{"formula": "Si0.5Ge0.5(100)-(2×1), with one H on each dimer atom versus amorphous HfO2 with 6.7 OH per nm²", "case": "initial uptake of tetrakis(dimethylamido)hafnium after the inhibitor butanethiol (100 Pa; a layer with a one-molecule gap in each cell wherever it stays), 10 Pa precursor partial pressure", "xc": "transition-state theory on HSE06-D3(BJ)//r2SCAN+rVV10 (no better than guessing on published processes)", "remark": "r2SCAN+rVV10 missed its lab check on sticking probabilities; first steps on ideal surfaces, not a film's selectivity; one patch of a glass that a learned potential made; the limits are for a further step that takes 1 s or no time; this approach missed its lab check on selectivity; uptake on H-terminated SiGe may be too low; uptake on HfO2 is rough", "lower limit of log10 of the uptake rate on H-terminated SiGe over that on HfO2 (350 °C)": -3.1, "upper limit of log10 of the uptake rate on H-terminated SiGe over that on HfO2 (350 °C)": -1.7}